Calculated properties

bare Pd(111), Cl atom (bonded to 3 Pd of the surface) of reacted HCl (split into Cl (on Pd) and H (on Pd)), coverage 0.95 per nm² by r²SCAN ΔSCF on r²SCAN+rVV10 geometries (remark: other products may be lower) → Cl 2p3/2 core-level binding energy (CLBE, Fermi-level reference, aligned to one measured peak) 197.94 eV
gas-phase reaction GaMe2(NiPr2) → GaMe2(NHiPr) + propene by PBE0-D3(BJ) (remark: not checked against measurements) → Δ‡S (one step, 298 K, 1 bar) 7 J/(mol K)